Calculated properties

Q: What does r2SCAN+rVV10 give for NaRb₃Cs₄Cl₈ (space group R-3m, rhombohedral)?
A: The magnitude of the Na quadrupole coupling constant is 0.268 MHz and the maximum sodium nuclear quadrupole resonance (NQR) frequency is 0.134 MHz.

Q: What does r2SCAN+U+rVV10 give for aubertite (CuAl(SO₄)₂Cl·14H₂O)?
A: The magnitude of the Al quadrupole coupling constant is 1.61 MHz, the maximum aluminum nuclear quadrupole resonance (NQR) frequency is 0.451 MHz, the EFG tensor eigenvalue Vzz for S is -0.50 ×10²¹ V/m², the S quadrupolar asymmetry parameter ηQ is 0.97, the magnitude of the S quadrupole coupling constant is 0.835 MHz and the maximum sulfur nuclear quadrupole resonance (NQR) frequency is 0.479 MHz.

Task: estimate the DFT-r2SCAN result for CuMgCa₃ (space group P2₁/m, monoclinic).
Answer: magnitude of the Cu quadrupole coupling constant 12.8 MHz and maximum copper nuclear quadrupole resonance (NQR) frequency 6.84 MHz

Q: What does DFT-r2SCAN give for SnNb₄C₂Sb (space group P-6m2, hexagonal)?
A: The magnitude of the Sb quadrupole coupling constant is 225 MHz and the maximum antimony nuclear quadrupole resonance (NQR) frequency is 67.5 MHz.

Q: What does DFT-r2SCAN give for ordered In₀.₅Ga₀.₅ (space group P2₁/m, monoclinic)?
A: The magnitude of the Ga quadrupole coupling constant is 10.6 MHz and the maximum gallium nuclear quadrupole resonance (NQR) frequency is 6.11 MHz.

Q: What does DFT-r2SCAN give for Ca2ZnWO6 (space group C2/m)?
A: The magnitude of the Zn quadrupole coupling constant is 5.49 MHz, the maximum zinc nuclear quadrupole resonance (NQR) frequency is 1.52 MHz, the EFG tensor eigenvalue Vzz for W is 5.38 ×10²¹ V/m² and the W quadrupolar asymmetry parameter ηQ is 0.92.

Task: estimate the DFT-r2SCAN result for Mg2TaAlB8 (space group P6/mmm).
Answer: magnitude of the Ta quadrupole coupling constant 743 MHz, maximum tantalum nuclear quadrupole resonance (NQR) frequency 159 MHz, EFG tensor eigenvalue Vzz for Al 0.12 ×10²¹ V/m², Al quadrupolar asymmetry parameter ηQ 0.00, magnitude of the Al quadrupole coupling constant 0.442 MHz and maximum aluminum nuclear quadrupole resonance (NQR) frequency 0.133 MHz

Q: What does DFT-r2SCAN give for VCrMn₂Se₆ (space group R3, rhombohedral)?
A: The magnitude of the V quadrupole coupling constant is 1.03 MHz and the maximum vanadium nuclear quadrupole resonance (NQR) frequency is 0.221 MHz.

Task: estimate the DFT-r2SCAN result for CuSr₂LiN₂ (space group P4₂/mnm, tetragonal).
Answer: magnitude of the Sr quadrupole coupling constant 64.7 MHz, maximum strontium nuclear quadrupole resonance (NQR) frequency 10.8 MHz, EFG tensor eigenvalue Vzz for Cu -11.8 ×10²¹ V/m², Cu quadrupolar asymmetry parameter ηQ 0.01, magnitude of the Cu quadrupole coupling constant 62.8 MHz and maximum copper nuclear quadrupole resonance (NQR) frequency 31.4 MHz

Task: estimate the r2SCAN+rVV10 result for HfBaSeS₂ (space group P4/mmm, tetragonal).
Answer: magnitude of the Hf quadrupole coupling constant 1029 MHz, maximum hafnium nuclear quadrupole resonance (NQR) frequency 221 MHz, EFG tensor eigenvalue Vzz for Se 4.82 ×10²¹ V/m², Se quadrupolar asymmetry parameter ηQ 0.00, EFG tensor eigenvalue Vzz for S -1.35 ×10²¹ V/m² and S quadrupolar asymmetry parameter ηQ 0.37

Task: estimate the r2SCAN+U result for WVCa₂O₆ (space group I4/m, tetragonal).
Answer: magnitude of the V quadrupole coupling constant 8.72 MHz, maximum vanadium nuclear quadrupole resonance (NQR) frequency 1.87 MHz, EFG tensor eigenvalue Vzz for W 2.55 ×10²¹ V/m² and W quadrupolar asymmetry parameter ηQ 0.28

Task: estimate the DFT-r2SCAN result for Mo2Ru5GaB2 (space group P4/mbm).
Answer: magnitude of the Ga quadrupole coupling constant 9.98 MHz, maximum gallium nuclear quadrupole resonance (NQR) frequency 4.99 MHz, EFG tensor eigenvalue Vzz for B 0.26 ×10²¹ V/m², B quadrupolar asymmetry parameter ηQ 0.56, magnitude of the B quadrupole coupling constant 0.257 MHz and maximum boron nuclear quadrupole resonance (NQR) frequency 0.135 MHz

Q: What does DFT-r2SCAN give for Ga₂Ta₂Hf (space group P4/mbm, tetragonal)?
A: The magnitude of the Ta quadrupole coupling constant is 501 MHz, the maximum tantalum nuclear quadrupole resonance (NQR) frequency is 105 MHz, the EFG tensor eigenvalue Vzz for Ga is -2.08 ×10²¹ V/m², the Ga quadrupolar asymmetry parameter ηQ is 0.04, the magnitude of the Ga quadrupole coupling constant is 8.59 MHz and the maximum gallium nuclear quadrupole resonance (NQR) frequency is 4.30 MHz.

Q: What does r2SCAN+rVV10 give for C₁₀H₁₀BaO₈S₂ (space group C2/c, monoclinic)?
A: The magnitude of the S quadrupole coupling constant is 2.50 MHz and the maximum sulfur nuclear quadrupole resonance (NQR) frequency is 1.31 MHz.

Task: estimate the DFT-r2SCAN result for Y10In3As3 (space group P-62m).
Answer: magnitude of the As quadrupole coupling constant 38.0 MHz and maximum arsenic nuclear quadrupole resonance (NQR) frequency 19.6 MHz

Task: estimate the DFT-r2SCAN result for Sn₉Ca₂Sr (space group P4/mmm, tetragonal).
Answer: magnitude of the Ca quadrupole coupling constant 0.166 MHz and maximum calcium nuclear quadrupole resonance (NQR) frequency 0.036 MHz

Q: What does DFT-r2SCAN give for MoVB₂ (space group Amm2, orthorhombic)?
A: The magnitude of the Mo quadrupole coupling constant is 1.39 MHz and the maximum molybdenum nuclear quadrupole resonance (NQR) frequency is 0.376 MHz.

Task: estimate the DFT-r2SCAN result for NiLaPO (space group P4/nmm, tetragonal).
Answer: magnitude of the O quadrupole coupling constant 0.740 MHz and maximum oxygen nuclear quadrupole resonance (NQR) frequency 0.222 MHz

Task: estimate the DFT-r2SCAN result for GaAu₂MgSr (space group I-4m2, tetragonal).
Answer: magnitude of the Mg quadrupole coupling constant 0.346 MHz, maximum magnesium nuclear quadrupole resonance (NQR) frequency 0.104 MHz, EFG tensor eigenvalue Vzz for Ga -1.50 ×10²¹ V/m², Ga quadrupolar asymmetry parameter ηQ 0.00, magnitude of the Ga quadrupole coupling constant 6.20 MHz and maximum gallium nuclear quadrupole resonance (NQR) frequency 3.10 MHz

Task: estimate the DFT-r2SCAN result for TaNaN₂ (space group R-3m, rhombohedral).
Answer: magnitude of the Ta quadrupole coupling constant 557 MHz, maximum tantalum nuclear quadrupole resonance (NQR) frequency 119 MHz, EFG tensor eigenvalue Vzz for N 0.52 ×10²¹ V/m², N quadrupolar asymmetry parameter ηQ 0.00, magnitude of the N quadrupole coupling constant 0.258 MHz and maximum nitrogen nuclear quadrupole resonance (NQR) frequency 0.193 MHz

Q: What does r2SCAN+rVV10 give for ZrZnBa₂Se₅ (space group Cmc2₁, orthorhombic)?
A: The magnitude of the Zr quadrupole coupling constant is 27.0 MHz and the maximum zirconium nuclear quadrupole resonance (NQR) frequency is 7.93 MHz.

Task: estimate the DFT-r2SCAN result for Fe₂Ac₂Ge₂N (space group C2/m, monoclinic).
Answer: magnitude of the Ge quadrupole coupling constant 23.5 MHz, maximum germanium nuclear quadrupole resonance (NQR) frequency 3.90 MHz, EFG tensor eigenvalue Vzz for N -0.97 ×10²¹ V/m², N quadrupolar asymmetry parameter ηQ 0.54, magnitude of the N quadrupole coupling constant 0.482 MHz and maximum nitrogen nuclear quadrupole resonance (NQR) frequency 0.426 MHz

Q: What does DFT-r2SCAN give for Ba2IrGa3 (space group P63/mmc)?
A: The magnitude of the Ga quadrupole coupling constant is 42.3 MHz and the maximum gallium nuclear quadrupole resonance (NQR) frequency is 22.5 MHz.

Q: What does DFT-r2SCAN give for Ti3NbMn (space group C2/m)?
A: The magnitude of the Mn quadrupole coupling constant is 12.5 MHz and the maximum manganese nuclear quadrupole resonance (NQR) frequency is 3.71 MHz.